Calculated properties

## m-ZrO<sub>2</sub>, scandium-carbon pair (ScZr–CO), charge 0, spin 1/2, on the O site with 3 Zr at a mean 2.09 Å, about C1 symmetry, nucleus: Zr with 6 O at 2.04 to 2.34 Å and 1 C at 2.41 Å, 2.41 Å from the atom with the most spin
PBEsol on HSE06 geometries results
remark: this charge is never the stable one
e²qQ/h (⁹¹Zr): -29.5 MHz
N↑ − N↓ in the atom's Voronoi cell: 0.053 electrons